{"compound": "Fe5Si", "space_group": "P-3m1", "method": "r²SCAN", "formation enthalpy [eV/atom]": -0.16}
{"compound": "AgGaTeSe", "space_group": "I212121", "method": "r²SCAN+rVV10", "formation enthalpy [eV/atom]": -0.39}
{"compound": "BaAl2GeS6", "space_group": "P1", "method": "HSE06", "formation enthalpy [eV/atom]": -1.27}
{"compound": "Al₆Ga₂Fe", "space_group": "P6̄2m, hexagonal", "method": "r²SCAN", "formation enthalpy [eV/atom]": -0.05}